According to PBEsol, Si: silicon with 1 B and 1 C added, in charge state +1, structure 7f0c0c has an energy relative to the initial configuration of -2.13 eV.